Computed values

| crystal | system | method | shortest Zr-O bond distance [Å] | maximum bond distance r_max(Zr–O) [Å] | d(Zr–C_ads) [Å] |
|---|---|---|---|---|---|
| ZrO2(-111) (monoclinic, clean surface) | surface Zr atom (bonded to 6 O, and to C of the adsorbate; 0.8 Å below the adsorbate-free surface's top heavy atom) beside intact adsorbed InMe3, adsorbate coverage of 0.75 per nm² | r2SCAN+rVV10 | 2.05 | 2.28 | 2.76 |